Simulation summary

r²SCAN predicts that tetragonal AgCaGa$_2$Pt (P4/nmm) has a mean Bader effective charge Q$_B$ of Ca of 1.45 e, a mean Bader effective charge Q$_B$ of Pt of -1.55 e, a mean Bader effective charge Q$_B$ of Ag of -0.46 e and a mean Bader effective charge Q$_B$ of Ga of 0.28 e.
r²SCAN gives hexagonal CaGaPd$_2$ (P6$_3$/mmc) a worst-axis resistivity scaling figure of merit ρ$_0$ × λ of 17.4 ×10⁻¹⁶ Ω m².
r²SCAN gives tetragonal CrGeTi (I4/mmm) a Ti 3d orbital occupancy per atom of 3.0, a centre of gravity of the occupied Ti 3d states with respect to the Fermi energy of -1.77 eV, a Cr 3d orbital occupancy per atom of 5.0, a centre of gravity of the occupied Cr 3d states with respect to the Fermi energy of -2.42 eV, a Ge 4s orbital occupancy per atom of 1.4 and a centre of gravity of the occupied Ge 4s states with respect to the Fermi energy of -9.46 eV.
r²SCAN predicts that orthorhombic In$_2$RhY$_5$ (Pbam) has a CIELAB lightness of 76, a CIELAB red-green coordinate a* of 2, a b* value of 10 and a CIELAB chroma C* of 10.
HSE06 gives triclinic C$_{23}$H$_{22}$O$_5$ (P1) a calculated energy band gap of 3.42 eV.
r2SCAN+rVV10 gives tetragonal At$_4$Au$_2$Cd (I$\bar{4}$2m) a conduction-band effective mass parallel to the ab plane of 0.061 m₀ and an effective mass of electrons along the crystallographic c axis of 0.10 m₀.
r2SCAN+U predicts that triclinic CuEu$_2$O$_{14}$S$_2$Te$_2$ (P$\bar{1}$) has an absolute difference between majority- and minority-spin VBM energies of 0.20 eV and an onset of opposite-spin states above the bottom of the conduction band of 2.19 eV.
r²SCAN gives tetragonal AlAu$_4$Y$_5$ (P4/mmm) an Y-4d N(E$_F$) per eV per Y atom of 0.65, an Au-5d N(E$_F$) per eV per Au atom of 0.081 and an Al-3p N(E$_F$) per eV per Al atom of 0.29.
r2SCAN shifted to the HSE06 gap gives monoclinic HgNpO$_6$Sr$_2$ (C2/m) a long-wavelength index of refraction of 2.14, an optical dielectric constant of 4.58, a refractive index at 589 nm of 2.23, a birefringence in the long-wavelength limit of 0.064, a birefringence Δn at 589 nm of 0.085 and a ν$_d$ of 17.
r2SCAN+rVV10 gives triclinic C$_{13}$H$_{14}$Br$_2$ (P$\bar{1}$) an elastic constant C$_{24}$ of -2.0 GPa, an elastic constant C$_{25}$ of -0.7 GPa, an elastic constant C$_{26}$ of 3.1 GPa, an elastic constant C$_{34}$ of 0.6 GPa, an elastic constant C$_{35}$ of -1.9 GPa and an elastic constant C$_{36}$ of -0.4 GPa.
r²SCAN predicts that monoclinic Cu$_4$MnPt (C2/m) has a net magnetization of 0.00 Bohr magnetons per atom.
r²SCAN gives tetragonal Fe$_2$Hf$_3$Zn (P4/mmm) a nearest-neighbour Hf–Fe distance of 2.70 Å and a nearest-neighbour Hf–Zn distance of 2.85 Å.